Computed values

a free-standing (001) film of 6 cation layers cut from polar orthorhombic (Pca21) HfO2, polar axis c, at +1.5% biaxial strain, with 1 × (OH⁻ added on the positive face and H⁺ added on the negative face) per 27 Å² cell by HSE06 on r²SCAN+rVV10 geometries (remark: this method missed its lab check; sensitive to the arrangement of H; the k-mesh can miss a band edge) => bulk-referenced IP on the positive side of the polarization 7.66 eV, depth of the bulk valence band maximum below the vacuum level of the negative polar face 7.31 eV